Simulation summary

a-In–Ga–Zn–O with cation ratio In:Ga:Zn = 3:1:1, O atom (bonded to 2 In, 1 Ga and 1 Zn; 2.73 Å from the defect) at an O vacancy with one H 3.6 Å away (charge -1; as H on metal; the missing O was bonded to 2 In and 1 Zn; the metals nearest to the vacant site are In at 1.6 Å, In at 2.1 Å, In at 2.2 Å, Zn at 2.6 Å and Zn at 3.1 Å)
functional: r2SCAN meta-GGA
remark: not checked against measurements; a learned potential made the glass; it may ionize in a larger cell; metals trap two of the electrons, and in HSE06 such forms are almost never as stable as charge +1; without the cell's charged background, about 0.2 eV higher per unit of positive charge; with the core hole its sign may differ
initial-state chemical shift of the O 1s binding energy from its mean in the defect-free film: 0.39 eV
O 1s binding energy shift without final-state effects, relative to the same atom in the absence of the defect: 0.21 eV

ordered Mg0.75Cd0.25Te in P-43m, #215, As on the Cd site (AsCd), ordered alloy
functional: HSE06 hybrid DFT
closest arsenic–tellurium distance, charge state +1: 2.76 angstrom
As dopant offset from the lattice site at q = +1: 0.01 angstrom
closest arsenic–tellurium distance, charge state 0: 2.78 angstrom
As dopant offset from the lattice site at q = 0: 0.65 angstrom
closest arsenic–tellurium distance, charge state -1: 2.80 angstrom
As dopant offset from the lattice site at q = -1: 1.15 angstrom

diamond-cubic Ge, Zn interstitial defect (Zn_i), at the measured lattice, charge +1, spin 1/2, about Td symmetry, nucleus: Ge with 4 Ge at 2.44 to 2.45 Å, 4.71 Å from the atom with the most spin, mean of 12 alike
functional: DD-PBE0 on HSE06 geometries
remark: probably depends on the cell's size
N↑ − N↓ in the atom's Voronoi cell: 0.008 electrons

single W adatom on Zn-substituted Ta(110) (Zn in 1/4 of the top layer)
functional: transition-state theory on RPBE with r2SCAN+rVV10's prefactor
remark: not checked against measurements; the added element's arrangement is assumed; the prefactor is assumed, and may be tenfold off
exchange frequency per pathway with a surface atom at 25 °C: 0.026 s⁻¹
exchange frequency per pathway with a surface atom at 100 °C: 18 s⁻¹
exchange frequency per pathway with a surface atom at 250 °C: 31000 s⁻¹
exchange frequency per pathway with a surface atom at 400 °C: 1.9e+06 s⁻¹

fcc Cu Σ11 (113)[1-10] symmetric tilt grain boundary containing Hf solute, 0.85 nm² per solute atom
functional: r2SCAN meta-GGA
remark: only its sign was checked against measurements
Rice-Wang ΔW_sep per solute, no solute migration to a better surface site after cleavage (< 0 embrittling): 0.57 eV
change in the Griffith work of interfacial separation due to the solute (solute left at the site where cleavage finds it): 0.11 J m-2

zinc-blende GaAs, Zn–vacancy defect pair (ZnGa–VAs), charge +1, spin 1/2, about Cs symmetry, nucleus: Ga with 3 As at 2.40 to 2.41 Å, 4.24 Å from the atom with the most spin, mean of 2 alike
functional: HSE06 hybrid DFT
remark: this charge is never the stable one
N↑ − N↓ in the atom's Voronoi cell: 0.096 electrons
site-projected net spin of s character (PAW sphere): 0.002 electrons
PAW-sphere p spin population of the atom: 0.035 electrons
integrated d spin density inside the atomic PAW sphere: 0.001 electrons

In on Al's site near the interface of Al2O3 on As-terminated In0.5Ga0.5As(001), 5.1 Å into the amorphous Al2O3 from interface 1, the upper As-terminated (001) face of In0.5Ga0.5As against Al2O3, at a site bonded to 5 O
functional: HSE06 hybrid DFT
remark: one site in one model; shallow levels aren't counted
charge state stable throughout the band gap of In0.5Ga0.5As: 0.00 e

Rh in Fm-3m, #225, step running along the [1-12] direction on the (110) facet, Rh atom coordinated by 8 atoms within 3.20 Å, non-reconstructed (13 11 -1) vicinal with single-height steps separating terraces of width 13.1 Å
functional: DFT (PBEsol)
displacement u⊥ from the bulk lattice site (normal to the vicinal plane, positive outwards): -0.07 angstrom
mean bond strain with respect to the bulk crystal: -1.4 %
occupied d-band center relative to the Fermi level: -2.51 eV

Ti-site co-substituted SrTiO3 perovskite (1 In + 1 Nb, 8-f.u. cell), most stable configuration found, fully relaxed, P1 symmetry, pseudocubic a ≤ b ≤ c, clamped single-domain values at 0 K
functional: r2SCAN+rVV10 with PBEsol's Born charges and ε∞
remark: this method missed its lab check; seems to include a switch that may be irreversible; the cell is polar, so this may be a frozen ferroelectric's response; omits the quantum motion that keeps real SrTiO3 non-polar
large-signal permittivity along a over ±1 MV/cm: 192
polarization change ΔP along a under 1 MV/cm applied in the dielectrically stiffer sense: 8.60 μC/cm2
Wst (1 MV/cm, E ∥ a, stiffer sense): 3.52 J/cm³
ΔPa at E = 1 MV/cm (softer polarity): 25.17 μC/cm2
energy storage density at 1 MV/cm along the a axis, in the softer sense: 3.75 J/cm³

clean Ru(0001), band of the skeletal bend at N bonded to two C and two Ru (mixed with the antisymmetric Ru-N stretch of N bonded to two C and two Ru; skeletal bend at Ru bonded to N and 9 Ru; the lower in wavenumber of 2 such; one mode per cell) at the reacting site after the step Ti(NMe2)4 → Ti(NMe2)3* + NMe2*, slab model with a cell area of 1.0 nm²
functional: r2SCAN+rVV10
remark: such values missed their lab check in r2SCAN+rVV10; the product may have lower forms
harmonic wavenumber: 410 cm⁻¹
harmonic wavenumber ν̃ of the deuterated analogue (D instead of H): 364 cm⁻¹

HCl/α-MoO3(010) adsorption system (1.5 molecules nm⁻², initially clean surface), in-plane supercell area: 1.29 nm2
functional: HSE06//r2SCAN+rVV10
remark: the slab may be too thin
change in vacuum level on surface modification, aligned to the potential in the slab interior: 0.01 eV

gas-phase dissociative ionization e⁻ + BH(tBu)2 → BH(tBu) + tBu⁺ + 2 e⁻
functional: CCSD(T)//ωB97X-D3(BJ)
remark: not checked against measurements
thermodynamic threshold (T = 0 K): 10.82 eV